Formula; Space group; System; Functional; Remark; net spin magnetic moment per cell [μB]; Maximum local spin moment [μB]
2H-SiC; P6₃mc; As_C, substituted fraction x = 1/24; PBEsol+D3(BJ); doubtful; 0.319; 0.005